SrCa7Mn7TiO23 (space group P1, #1) | r2SCAN+U | electrons per atom (filled shells, Mn 3d) 4.8 | band centre from the Fermi level (filled shells, Mn 3d) -4.73 eV | electrons per atom (filled shells, Ti 3d) 2.0 | band centre from the Fermi level (filled shells, Ti 3d) -4.54 eV | electrons per atom (filled shells, O 2p) 5.1 | band centre from the Fermi level (filled shells, O 2p) -3.43 eV
Ag8ZnGa2 (space group C2/m, #12) | r2SCAN | electrons per atom (filled shells, Ag 4d) 9.8 | band centre from the Fermi level (filled shells, Ag 4d) -5.12 eV | electrons per atom (filled shells, Zn 3d) 10 | band centre from the Fermi level (filled shells, Zn 3d) -7.71 eV | electrons per atom (filled shells, Ga 4s) 1.4 | band centre from the Fermi level (filled shells, Ga 4s) -6.33 eV
melilite-type Ba2CoGe2O7 | r2SCAN+U | electrons per atom (filled shells, Ge 4p) 1.0 | band centre from the valence band top (filled shells, Ge 4p) -4.66 eV | electrons per atom (filled shells, O 2p) 5.2 | band centre from the valence band top (filled shells, O 2p) -3.03 eV
Ac2H4Te (space group R-3m, #166) | r2SCAN | electrons per atom (filled shells, Ac 6d) 1.9 | electrons per atom (filled shells, Ac 5f) 0.4 | band centre from the valence band top (filled shells, Ac 5f) -1.55 eV | electrons per atom (filled shells, H 1s) 1.1 | band centre from the valence band top (filled shells, H 1s) -2.12 eV | electrons per atom (filled shells, Te 5s) 1.6